r2SCAN+rVV10//rev-vdW-DF2 run on bond-breaking step RuO₄* → RuO₃* + O* on hydrogen-precovered ruthenium (101̄5), 14.8 H nm⁻², 1.35 nm² of surface per periodic cell (remark: the same calculation in rev-vdW-DF2 missed its lab check on clean surfaces' barriers; the layer has a lower arrangement that the search missed; further bonds break past the saddle) finished: transition-state energy referenced to the vapor-phase reactant = -4.98 eV, transition-state destabilisation relative to the clean surface, both energies referenced to the gas (positive = less stable) = 2.27 eV
r2SCAN+rVV10//rev-vdW-DF2 run on HCOOH* → HCOO* + H* on Mo(110) precovered with 2.9 (CH₃)₃CN/nm², 1.75 nm² of surface per periodic cell (remark: the same calculation in rev-vdW-DF2 missed its lab check on clean surfaces' barriers; any barrier to entering the layer is left out) finished: transition-state energy referenced to the vapor-phase reactant = -1.12 eV